DFT results

Q: What does r2SCAN meta-GGA give for orthorhombic PdAgTe2 [Pmma]?
A: The main component V_zz of the EFG tensor at Ag is 1.68 ×10²¹ V/m², the quadrupole asymmetry parameter for silver is 0.51, the main component V_zz of the EFG tensor at Pd is -2.58 ×10²¹ V/m², the quadrupole asymmetry parameter for palladium is 0.60, the modulus of the palladium nuclear quadrupole coupling e²Qq/h is 41.3 MHz and the frequency of the uppermost Pd NQR line is 11.7 MHz.

Task: estimate the r2SCAN meta-GGA result for rhombohedral Zn7Pd2Sc3 [R-3m].
Answer: main component V_zz of the EFG tensor at Pd -0.70 ×10²¹ V/m², quadrupole asymmetry parameter for palladium 0.00, modulus of the palladium nuclear quadrupole coupling e²Qq/h 11.1 MHz and frequency of the uppermost Pd NQR line 3.34 MHz

Task: estimate the r2SCAN meta-GGA result for cubic Al3Fe5 [Im-3m].
Answer: main component V_zz of the EFG tensor at Al -1.11 ×10²¹ V/m², quadrupole asymmetry parameter for aluminum 0.00, modulus of the aluminum nuclear quadrupole coupling e²Qq/h 3.94 MHz and frequency of the uppermost Al NQR line 1.18 MHz

Q: What does r2SCAN+U give for monoclinic NiAgNa2O4 [P2/m]?
A: The main component V_zz of the EFG tensor at Ag is -11.9 ×10²¹ V/m², the quadrupole asymmetry parameter for silver is 0.30, the main component V_zz of the EFG tensor at Ni is 2.07 ×10²¹ V/m², the quadrupole asymmetry parameter for nickel is 0.63, the modulus of the nickel nuclear quadrupole coupling e²Qq/h is 8.11 MHz and the frequency of the uppermost Ni NQR line is 4.32 MHz.

Q: What does r2SCAN meta-GGA give for PdPt4Zn [P-1]?
A: The main component V_zz of the EFG tensor at Pd is -2.27 ×10²¹ V/m², the quadrupole asymmetry parameter for palladium is 0.74, the modulus of the palladium nuclear quadrupole coupling e²Qq/h is 36.2 MHz, the frequency of the uppermost Pd NQR line is 10.0 MHz, the main component V_zz of the EFG tensor at Zn is -2.27 ×10²¹ V/m² and the quadrupole asymmetry parameter for zinc is 0.45.

Q: What does r2SCAN meta-GGA give for monoclinic CrCuNaS3 [P2_1/m]?
A: The main component V_zz of the EFG tensor at Na is 0.33 ×10²¹ V/m², the quadrupole asymmetry parameter for sodium is 0.54, the modulus of the sodium nuclear quadrupole coupling e²Qq/h is 0.827 MHz, the frequency of the uppermost Na NQR line is 0.433 MHz, the main component V_zz of the EFG tensor at Cu is 4.10 ×10²¹ V/m² and the quadrupole asymmetry parameter for copper is 0.63.

Task: estimate the r2SCAN meta-GGA result for trigonal Au6AgLa2 [P-3m1].
Answer: main component V_zz of the EFG tensor at La -4.89 ×10²¹ V/m², quadrupole asymmetry parameter for lanthanum 0.00, modulus of the lanthanum nuclear quadrupole coupling e²Qq/h 24.4 MHz, frequency of the uppermost La NQR line 5.22 MHz, main component V_zz of the EFG tensor at Ag -1.24 ×10²¹ V/m² and quadrupole asymmetry parameter for silver 0.00

Q: What does r2SCAN meta-GGA give for MnFe6Ge [P-6m2]?
A: The main component V_zz of the EFG tensor at Mn is 0.64 ×10²¹ V/m², the quadrupole asymmetry parameter for manganese is 0.00, the modulus of the manganese nuclear quadrupole coupling e²Qq/h is 5.07 MHz, the frequency of the uppermost Mn NQR line is 1.52 MHz, the main component V_zz of the EFG tensor at Ge is -0.30 ×10²¹ V/m² and the quadrupole asymmetry parameter for germanium is 0.00.

Task: estimate the r2SCAN meta-GGA result for orthorhombic Au2Ru2Ce3Si4 [Immm].
Answer: main component V_zz of the EFG tensor at Ru 8.05 ×10²¹ V/m², quadrupole asymmetry parameter for ruthenium 0.09, modulus of the ruthenium nuclear quadrupole coupling e²Qq/h 89.6 MHz and frequency of the uppermost Ru NQR line 26.8 MHz

Task: estimate the r2SCAN meta-GGA result for orthorhombic SnZn2Ti3 [Cmmm].
Answer: main component V_zz of the EFG tensor at Zn -6.26 ×10²¹ V/m², quadrupole asymmetry parameter for zinc 0.06, modulus of the zinc nuclear quadrupole coupling e²Qq/h 18.5 MHz, frequency of the uppermost Zn NQR line 5.53 MHz, main component V_zz of the EFG tensor at Sn -13.0 ×10²¹ V/m² and quadrupole asymmetry parameter for tin 0.26

Task: estimate the r2SCAN meta-GGA result for tetragonal Pt3MgLa2Si4 [P-4m2].
Answer: main component V_zz of the EFG tensor at La 5.25 ×10²¹ V/m², quadrupole asymmetry parameter for lanthanum 0.32, modulus of the lanthanum nuclear quadrupole coupling e²Qq/h 26.1 MHz, frequency of the uppermost La NQR line 5.54 MHz, main component V_zz of the EFG tensor at Mg -0.83 ×10²¹ V/m² and quadrupole asymmetry parameter for magnesium 0.00

Task: estimate the r2SCAN meta-GGA result for Zr5MnSb2 [I4/mcm].
Answer: main component V_zz of the EFG tensor at Mn 0.89 ×10²¹ V/m², quadrupole asymmetry parameter for manganese 0.00, modulus of the manganese nuclear quadrupole coupling e²Qq/h 7.12 MHz, frequency of the uppermost Mn NQR line 2.14 MHz, main component V_zz of the EFG tensor at Sb 11.7 ×10²¹ V/m² and quadrupole asymmetry parameter for antimony 0.97

Task: estimate the r2SCAN meta-GGA result for monoclinic NpHgSr2O6 [C2/m].
Answer: main component V_zz of the EFG tensor at Sr -5.40 ×10²¹ V/m², quadrupole asymmetry parameter for strontium 0.49, modulus of the strontium nuclear quadrupole coupling e²Qq/h 39.8 MHz and frequency of the uppermost Sr NQR line 6.50 MHz

Q: What does r2SCAN meta-GGA give for tetragonal Rh2NiMg6 [P4_2/mnm]?
A: The main component V_zz of the EFG tensor at Ni is 1.01 ×10²¹ V/m², the quadrupole asymmetry parameter for nickel is 0.56, the modulus of the nickel nuclear quadrupole coupling e²Qq/h is 3.95 MHz, the frequency of the uppermost Ni NQR line is 2.07 MHz, the main component V_zz of the EFG tensor at Rh is 1.76 ×10²¹ V/m² and the quadrupole asymmetry parameter for rhodium is 0.77.

Q: What does r2SCAN meta-GGA give for monoclinic AlFeSc4 [C2/c]?
A: The main component V_zz of the EFG tensor at Fe is -4.02 ×10²¹ V/m², the quadrupole asymmetry parameter for iron is 0.30, the main component V_zz of the EFG tensor at Al is 1.53 ×10²¹ V/m², the quadrupole asymmetry parameter for aluminum is 0.85, the modulus of the aluminum nuclear quadrupole coupling e²Qq/h is 5.42 MHz and the frequency of the uppermost Al NQR line is 1.47 MHz.

Task: estimate the r2SCAN meta-GGA result for tetragonal Fe4BaB4 [P4_2/n].
Answer: main component V_zz of the EFG tensor at Ba 24.3 ×10²¹ V/m², quadrupole asymmetry parameter for barium 0.00, modulus of the barium nuclear quadrupole coupling e²Qq/h 138 MHz, frequency of the uppermost Ba NQR line 69.2 MHz, main component V_zz of the EFG tensor at Fe -8.74 ×10²¹ V/m² and quadrupole asymmetry parameter for iron 0.26

Task: estimate the r2SCAN meta-GGA result for tetragonal PdK2CsF5 [P4/mbm].
Answer: main component V_zz of the EFG tensor at Cs -8.34 ×10²¹ V/m², quadrupole asymmetry parameter for cesium 0.00, modulus of the cesium nuclear quadrupole coupling e²Qq/h 0.691 MHz, frequency of the uppermost Cs NQR line 0.148 MHz, main component V_zz of the EFG tensor at K -2.04 ×10²¹ V/m² and quadrupole asymmetry parameter for potassium 0.73

Q: What does r2SCAN meta-GGA give for orthorhombic Sn4Ca4Ba3 [Immm]?
A: The main component V_zz of the EFG tensor at Ca is -1.18 ×10²¹ V/m², the quadrupole asymmetry parameter for calcium is 0.73, the modulus of the calcium nuclear quadrupole coupling e²Qq/h is 1.16 MHz and the frequency of the uppermost Ca NQR line is 0.236 MHz.

Task: estimate the r2SCAN+rVV10 result for Pa6BCl15 [Im-3m].
Answer: main component V_zz of the EFG tensor at B -0.094 ×10²¹ V/m², quadrupole asymmetry parameter for boron 0.00, modulus of the boron nuclear quadrupole coupling e²Qq/h 0.092 MHz and frequency of the uppermost B NQR line 0.046 MHz

Q: What does r2SCAN meta-GGA give for monoclinic PdCo2Rb2S4 [C2/m]?
A: The main component V_zz of the EFG tensor at Rb is -3.17 ×10²¹ V/m², the quadrupole asymmetry parameter for rubidium is 0.30, the modulus of the rubidium nuclear quadrupole coupling e²Qq/h is 10.2 MHz, the frequency of the uppermost Rb NQR line is 5.20 MHz, the main component V_zz of the EFG tensor at S is 5.30 ×10²¹ V/m² and the quadrupole asymmetry parameter for sulfur is 0.48.

Q: What does r2SCAN+rVV10 give for tetragonal Ba2AtBrF2 [P4mm]?
A: The main component V_zz of the EFG tensor at F is 0.73 ×10²¹ V/m² and the quadrupole asymmetry parameter for fluorine is 0.49.

Task: estimate the r2SCAN meta-GGA result for tetragonal GaZrRu2 [P4/mmm].
Answer: main component V_zz of the EFG tensor at Ru -4.75 ×10²¹ V/m², quadrupole asymmetry parameter for ruthenium 0.00, modulus of the ruthenium nuclear quadrupole coupling e²Qq/h 52.9 MHz, frequency of the uppermost Ru NQR line 15.9 MHz, main component V_zz of the EFG tensor at Zr 0.44 ×10²¹ V/m² and quadrupole asymmetry parameter for zirconium 0.00

Q: What does r2SCAN meta-GGA give for tetragonal Al4Ir5Zr [P4/mmm]?
A: The main component V_zz of the EFG tensor at Zr is -6.70 ×10²¹ V/m², the quadrupole asymmetry parameter for zirconium is 0.00, the modulus of the zirconium nuclear quadrupole coupling e²Qq/h is 28.5 MHz and the frequency of the uppermost Zr NQR line is 8.55 MHz.

Q: What does r2SCAN meta-GGA give for orthorhombic TaGaBi2O7 [Imma]?
A: The main component V_zz of the EFG tensor at Ga is -4.60 ×10²¹ V/m², the quadrupole asymmetry parameter for gallium is 0.74, the modulus of the gallium nuclear quadrupole coupling e²Qq/h is 19.0 MHz, the frequency of the uppermost Ga NQR line is 10.3 MHz, the main component V_zz of the EFG tensor at Ta is 23.0 ×10²¹ V/m² and the quadrupole asymmetry parameter for tantalum is 0.27.

Q: What does r2SCAN+U give for monoclinic Cu2CsF5 [P2_1/c]?
A: The main component V_zz of the EFG tensor at Cs is 5.12 ×10²¹ V/m², the quadrupole asymmetry parameter for cesium is 0.63, the modulus of the cesium nuclear quadrupole coupling e²Qq/h is 0.424 MHz and the frequency of the uppermost Cs NQR line is 0.087 MHz.

Q: What does r2SCAN meta-GGA give for FrP3O8 [P-3]?
A: The main component V_zz of the EFG tensor at Fr is -2.71 ×10²¹ V/m² and the quadrupole asymmetry parameter for francium is 0.00.

Q: What does r2SCAN+U give for tetragonal NiLaCaO4 [I4mm]?
A: The main component V_zz of the EFG tensor at Ca is -1.98 ×10²¹ V/m², the quadrupole asymmetry parameter for calcium is 0.00, the modulus of the calcium nuclear quadrupole coupling e²Qq/h is 1.95 MHz, the frequency of the uppermost Ca NQR line is 0.419 MHz, the main component V_zz of the EFG tensor at La is -11.8 ×10²¹ V/m² and the quadrupole asymmetry parameter for lanthanum is 0.00.

Task: estimate the r2SCAN+rVV10 result for monoclinic C4H2CsN3O4 [P2_1/c].
Answer: main component V_zz of the EFG tensor at Cs -9.01 ×10²¹ V/m², quadrupole asymmetry parameter for cesium 0.50, modulus of the cesium nuclear quadrupole coupling e²Qq/h 0.747 MHz and frequency of the uppermost Cs NQR line 0.156 MHz

Task: estimate the r2SCAN+rVV10 result for orthorhombic NaCs2SbS4 [Fddd].
Answer: main component V_zz of the EFG tensor at Cs 10.7 ×10²¹ V/m², quadrupole asymmetry parameter for cesium 0.60, modulus of the cesium nuclear quadrupole coupling e²Qq/h 0.885 MHz, frequency of the uppermost Cs NQR line 0.182 MHz, main component V_zz of the EFG tensor at Na -0.59 ×10²¹ V/m² and quadrupole asymmetry parameter for sodium 0.52

Task: estimate the r2SCAN meta-GGA result for monoclinic AlCuAg2F6 [C2/m].
Answer: main component V_zz of the EFG tensor at Ag -6.99 ×10²¹ V/m², quadrupole asymmetry parameter for silver 0.14, main component V_zz of the EFG tensor at Cu 4.67 ×10²¹ V/m², quadrupole asymmetry parameter for copper 0.28, modulus of the copper nuclear quadrupole coupling e²Qq/h 24.8 MHz and frequency of the uppermost Cu NQR line 12.6 MHz

Task: estimate the r2SCAN meta-GGA result for orthorhombic KN5 [Pnma].
Answer: main component V_zz of the EFG tensor at K 1.22 ×10²¹ V/m², quadrupole asymmetry parameter for potassium 0.67, modulus of the potassium nuclear quadrupole coupling e²Qq/h 1.78 MHz and frequency of the uppermost K NQR line 0.955 MHz

Task: estimate the r2SCAN meta-GGA result for BaZrF6 [P21/c].
Answer: main component V_zz of the EFG tensor at Ba -6.98 ×10²¹ V/m², quadrupole asymmetry parameter for barium 0.66, modulus of the barium nuclear quadrupole coupling e²Qq/h 39.8 MHz, frequency of the uppermost Ba NQR line 21.3 MHz, main component V_zz of the EFG tensor at Zr -8.11 ×10²¹ V/m² and quadrupole asymmetry parameter for zirconium 0.89